Calculated properties

| Formula | Space group | System | Theory | Remark | Defect formation enthalpy ΔHf [eV] |
|---|---|---|---|---|---|
| tetragonal Sr2IrCoSi2 | #115 | neutral Ir antisite on the Si site, 24-atom cell, from the pure elements | HSE06 hybrid DFT | doubtful: it includes the strain energy of another functional's geometry | 3.5 |
| tetragonal La2HfRh4Ge3 | #115 | neutral interstitial Hf, 30-atom cell, from the pure elements | PET-MAD-S 1.6 (machine-learned potential) | - | 3.1 |
| cubic HfTiMoNi | #216 | neutral Ni antisite on the Ti site, 32-atom cell, from the pure elements | r2SCAN+rVV10 | - | 1.7 |
| CrS2 | R3m | neutral O interstitial, 48-atom cell, S-rich | TM | doubtful: it includes the strain energy of another functional's geometry | -0.6 |
| tetragonal LaCu2Sb2S2O4 | #139 | neutral vacancy on the Cu sublattice, 44-atom cell, from the pure elements | HSE06+D3(BJ) | doubtful: it includes the strain energy of another functional's geometry | 1.8 |
| Mo5Ag2 | I4/mmm | neutral Mo-on-Ag antisite, 35-atom cell, Ag-rich | AM05 | doubtful: it includes the strain energy of another functional's geometry | -1.0 |
| triclinic V2OF4 | #2 | neutral vacancy on the O sublattice, 28-atom cell, from the pure elements | HSE06 hybrid DFT | - | 4.0 |
| orthorhombic Pt5NiGe4 | #38 | neutral vacancy on the Pt sublattice (site 3 of 3), 30-atom cell, from the pure elements | HSE06 hybrid DFT | doubtful: it includes the strain energy of another functional's geometry | 1.4 |
| orthorhombic In2AlP3 | #21 | neutral interstitial Al, 24-atom cell, from the pure elements | HSE06 hybrid DFT | doubtful: it includes the strain energy of another functional's geometry | 4.0 |
| tetragonal Pt4Au5 | #139 | neutral vacancy on the Au sublattice (next to 6 Au and 6 Pt), 27-atom cell, Pt-rich | DFT (PBEsol) | - | 1.2 |
| MgCuO2 | Cmme | neutral O vacancy (6-fold site), 32-atom cell, from the pure elements | DFT (PBEsol) | - | 3.8 |
| orthorhombic BaCaZnSe3 | #63 | neutral vacancy on the Ba sublattice, 36-atom cell, from the pure elements | DFT-LDA | doubtful: it includes the strain energy of another functional's geometry | 7.3 |
| monoclinic AgAl | #12 | neutral Al antisite on the Ag site (next to 8 Ag and 4 Al), 24-atom cell, Ag-rich | r2SCAN meta-GGA | - | 0.4 |
| Nb3WMo4 | P4/mmm | neutral Mo vacancy (14-fold site), 32-atom cell, from the pure elements | PET-OMat-S (machine-learned potential) | - | 3.4 |
| hexagonal MgAu6In | #187 | neutral vacancy on the Au sublattice (site 1 of 2), 24-atom cell, from the pure elements | DFT (PBEsol) | - | 0.6 |
| tetragonal MnRu5Al4 | #123 | neutral vacancy on the Ru sublattice (site 2 of 3), 40-atom cell, from the pure elements | r2SCAN meta-GGA | doubtful | 2.1 |
| triclinic CdHg6Te7 | #1 | neutral vacancy on the Hg sublattice (site 2 of 6), 28-atom cell, from the pure elements | mBEEF | doubtful: it includes the strain energy of another functional's geometry | 1.7 |
| orthorhombic Pb5S4Te | #71 | neutral vacancy on the Pb sublattice (site 1 of 3), 30-atom cell, from the pure elements | r2SCAN+rVV10 | - | 2.2 |
| trigonal CuSnSb | #156 | neutral vacancy on the Sb sublattice, 27-atom cell, from the pure elements | r2SCAN+SOC | doubtful: it includes the strain energy of another functional's geometry | 1.2 |
| TlAsTe2 | R3m | neutral Cu interstitial, 28-atom cell, from the pure elements | HSE06 hybrid DFT | doubtful: it includes the strain energy of another functional's geometry | 0.5 |
| rhombohedral LaRh2NiGa4 | #166 | neutral vacancy on the La sublattice, 32-atom cell, from the pure elements | PET-OMat-S (machine-learned potential) | - | 3.4 |
| tetragonal Ta2NbSb | #131 | neutral Ta antisite on the Nb site, 32-atom cell, from the pure elements | DFT (PBEsol) | - | 0.3 |
| Sc8GeAs5 | I-4 | neutral As vacancy (site 2 of 2), 28-atom cell, from the pure elements | HSE06 hybrid DFT | doubtful: it includes the strain energy of another functional's geometry | 4.0 |
| tetragonal RuFe2Al3 | #123 | neutral Ru antisite on the Al site (8-fold site), 24-atom cell, from the pure elements | r2SCAN meta-GGA | - | 0.6 |
| rhombohedral V3N2 | #167 | neutral vacancy on the N sublattice, 40-atom cell, V-rich | HSE06 hybrid DFT | doubtful: it includes the strain energy of another functional's geometry | -0.4 |
| cubic Rb3KH4 | #221 | neutral vacancy on the H sublattice (next to 6 Rb), 32-atom cell, from the pure elements | DFT (PBEsol) | - | 1.0 |
| hexagonal Sc2NbB6 | #191 | neutral Nb antisite on the Sc site, 27-atom cell, from the pure elements | TPSS | doubtful: it includes the strain energy of another functional's geometry | -0.1 |
| monoclinic Sc4InAl2N7 | #8 | neutral vacancy on the Sc sublattice (site 2 of 4), 42-atom cell, from the pure elements | HSE06 hybrid DFT | doubtful: it includes the strain energy of another functional's geometry | 11.0 |
| Sc8CN3S3 | R-3m | neutral S vacancy, 30-atom cell, from the pure elements | r2SCAN+D3(BJ) | doubtful: it includes the strain energy of another functional's geometry | 4.8 |
| cubic CuIn4AlO8 | #216 | neutral interstitial H, 28-atom cell, from the pure elements | r2SCAN meta-GGA | - | 0.4 |
| CsTe2O6 | Fd-3m | neutral Te interstitial, 36-atom cell, from the pure elements | rMS-RPBEl | doubtful: it includes the strain energy of another functional's geometry | 3.6 |
| monoclinic K2YSbTe4 | #10 | neutral Sb antisite on the Y site, 32-atom cell, from the pure elements | BLYP | doubtful: it includes the strain energy of another functional's geometry | 4.0 |